Formula; Symmetry; System; Theory; Remark; γ_surf [J/m^2]
Bi4MgO8; P-1; (10-1) surface; r²SCAN; -; 0.39
IrSr2O3; Immm, No. 71; (112) surface plane; r²SCAN; -; 0.95
Pd5BaAs2; Immm, No. 71; (121) surface plane; RPBE; perhaps lowered by a distortion; 0.54
černýite (SnCdCu2S4); -; (001) surface plane; r²SCAN; may be polar; 1.03
Co2YSi2; I4/mmm, No. 139; (104) surface plane, without spin polarization; r²SCAN; -; 2.00
CaBe2Ge2-type Ni2LaAs2; -; (100) surface plane, without spin polarization; r²SCAN; -; 1.02
Mo3Ti3B4; Amm2, No. 38; (100) surface plane; r²SCAN; -; 3.49
PtOs2; Cmcm, No. 63; (010) surface plane; r²SCAN; -; 2.11
Bi4O4Se3; Amm2, No. 38; (113) surface plane; r²SCAN; -; 0.39
Ga5CuO8; F-43m, No. 216; (100) surface plane; r2SCAN+rVV10; -; 1.03
In32AuHg7Se24; P1, No. 1; (-211) surface plane; r2SCAN+rVV10; perhaps lowered by a distortion; 0.44
CaSb2O6; P42/mnm; (201) surface; r²SCAN; -; 1.14
LuPr7Cs24O24; Cm, No. 8; (010) surface plane; r²SCAN; perhaps lowered by a distortion; 0.26
Mn2Tl2O7; Fd-3m, No. 227; (110) surface plane; r²SCAN; -; 1.16
Ta4C3; R3m, No. 160; (0001) surface plane; r²SCAN; -; 2.82
Ag16Cu8NiO32P7; P1, No. 1; (10-1) surface plane; r²SCAN; perhaps lowered by a distortion; 0.47
TiV2O6; Cm; (20-1) surface; r2SCAN+U; may be polar; 0.79
BeCaSi2N4; I-4, No. 82; (112) surface plane; r²SCAN; may be polar; 1.30
Zr2SnN; P63/mmc; (10-11) surface; r²SCAN; -; 1.43
Mg3Hg2Se5; C2; (221) surface; r2SCAN+rVV10; -; 0.49
W7Ta; P4/mmm, No. 123; (112) surface plane; r²SCAN; -; 3.49
Be2Ti3; P4/mbm, No. 127; (001) surface plane; r²SCAN; -; 2.14
Sn16InBe15P32; P-4, No. 81; (121) surface plane; r²SCAN; -; 0.94
VCuAl2; P4/mmm; (102) surface; r2SCAN+rVV10; -; 1.49
BeNb48Si15; P1, No. 1; (1-10) surface plane; r²SCAN; -; 2.21
InGeTe2; R-3m, No. 166; (11-26) surface plane; r2SCAN+rVV10; -; 0.40
AgAsSe2; R-3m; (01-15) surface; r²SCAN; perhaps lowered by a distortion; 0.20
Y7CdIn8Te16; R-3m; (0001) surface; r²SCAN; -; 0.15
Mn9Zn3O16; P-4m2, No. 115; (211) surface plane; r²SCAN; may be polar; 1.27
Nb4Ge2C; Fd-3m, No. 227; (211) surface plane; r²SCAN; -; 2.06
Mg4PtCu; I422; (101) surface; r²SCAN; -; 1.11
ordered Sn0.25Ge0.75; P-4m2, No. 115; (112) surface plane; r²SCAN; -; 0.94